Computed values

H/Ru(0001) (1 ML, fcc hollow), surface Ru atom (bonded to 2 H and 9 Ru, and to Br of the adsorbate; level with the adsorbate-free surface's top heavy atom; one of 3 alike) beside adsorbed atomic Br, coverage 0.99 per nm²; r²SCAN ΔSCF on r²SCAN+rVV10 geometries (remark: a bond of the surface opens); Ru 3d5/2 XPS peak position on a Fermi-referenced binding-energy scale calibrated with one measured line 279.84 eV; ΔE$_B$(Ru 3d5/2) relative to the substrate line -0.15 eV; Ru 3d5/2 BE shift from the substrate line (initial-state part only) -0.09 eV; final-state relaxation term in BE(Ru 3d5/2) − BE(substrate Ru 3d5/2) -0.06 eV